{"formula": "Al2VO4(PO4)", "sg": "#152", "xc": "r2SCAN+U", "elastic shear modulus [GPa]": 23.4, "modulus of elasticity [GPa]": 51}
{"formula": "YCrV2O6", "sg": "#15", "xc": "PBE", "ρ [g/cm3]": 5.00, "energy above the convex hull of competing phases [meV/atom]": 123, "cohesive energy [eV per atom]": 6.22}
{"formula": "manganous fluoride", "sg": "#162", "case": "transition: Curie", "xc": "r2SCAN+U fit to orders, mean field", "mean-field Curie temperature from energy mapping [K]": 84}
{"formula": "CeRhGe2", "sg": "#63", "xc": "r²SCAN", "mean atomic volume [A^3/atom]": 20.1}
{"formula": "AgTeI", "sg": "#76", "xc": "r2SCAN+rVV10", "mean atomic volume [A^3/atom]": 33.6}
{"formula": "lanthanum sulfochloride", "sg": "#62", "xc": "r²SCAN", "magnetization M [μ_B/atom]": 0.00}
{"formula": "KLiMg2H6", "sg": "C2/m", "xc": "HSE06", "computed minimum vertical gap between the valence and conduction bands [eV]": 4.81, "ρ [g/cm3]": 1.17, "energy above the convex hull of competing phases [meV/atom]": 13}
{"formula": "manganous bromide", "sg": "#2", "xc": "r2SCAN+U", "ΔH_f [eV per atom]": -1.23, "experimental value": "MnBr2 (hexagonal, P-3m1): formation enthalpy -384.9 kJ/mol (298 K)"}